the gas-phase dissociative electron attachment e⁻ + HfCl2(OtBu) → HfCl(OtBu)⁻ + Cl was studied in r2SCAN-D4//ωB97X-D3(BJ) (remark: not checked against measurements), where its thermodynamic threshold energy at 0 K equals 4.66 eV. Within CCSD(T)//ωB97X-D3(BJ), dissociative electron attachment to gas-phase ZrH$_3$(SH) producing ZrH$_3$⁻ and SH (remark: not checked against measurements; a ground state's spin is unsure) is found to have a thermodynamic threshold energy at 0 K of 3.34 eV. the gas-phase dissociative ionization e⁻ + Si(CH2Ph)Cl3 → Si(CH2Ph)Cl2⁺ (rearranged) + Cl + 2 e⁻ was studied in PBE0-D3(BJ)//ωB97X-D3(BJ) (remark: not checked against measurements), where its thermodynamic threshold energy at 0 K equals 11.41 eV. the gas-phase ion-pair formation e⁻ + SnMe2(OH) → SnMe(OH)⁺ + CH3⁻ + e⁻ was studied in B2GP-PLYP-D3(BJ)//ωB97X-D3(BJ) (remark: not checked against measurements), where its thermodynamic threshold energy at 0 K equals 9.42 eV. the reaction SiF$_2$ClBr(g) + e⁻ → SiF$_2$Cl⁺(g) + Br(g) + 2e⁻ was studied in B2GP-PLYP-D3(BJ)//ωB97X-D3(BJ) (remark: not checked against measurements), where its thermodynamic threshold energy at 0 K equals 12.62 eV. the gas-phase dissociative ionization e⁻ + CF3C≡CH → CF3CC + H⁺ + 2 e⁻ (parent molecule: 3,3,3-trifluoropropyne) was studied in r2SCAN-D4//ωB97X-D3(BJ), where its thermodynamic threshold energy at 0 K equals 19.22 eV. the gas-phase ion-pair formation e⁻ + MgH(NHMe) → Mg(NHMe)⁺ + H⁻ + e⁻ was studied in B2GP-PLYP-D3(BJ)//ωB97X-D3(BJ) (remark: not checked against measurements), where its thermodynamic threshold energy at 0 K equals 9.38 eV. the gas-phase ion-pair formation e⁻ + TMDSO → (CH3)2SiHOSi(CH3)2⁺ + H⁻ + e⁻ (parent molecule: 1,1,3,3-tetramethyldisiloxane) was studied in B2GP-PLYP-D3(BJ)//ωB97X-D3(BJ) (remark: not checked against measurements), where its thermodynamic threshold energy at 0 K equals 9.21 eV.